First-principles data

DFT-r2SCAN predicts that Rb₂PdAsP (#11) (under biaxial strain of +2.4% in the (001) plane) (remark: without LO-TO splitting) has a top optical phonon of 404 cm-1.

MACE-MPA-0 (machine-learned potential) gives SrZnO2 (P3121) (remark: without LO-TO splitting) a top optical phonon of 564 cm-1.

DFT-r2SCAN predicts that HfNiGe (#62) (remark: without LO-TO splitting) has a top optical phonon of 276 cm-1.

EAM (force field) predicts that TiNi₅ (#65) (remark: without LO-TO splitting) has a top optical phonon of 342 cm-1.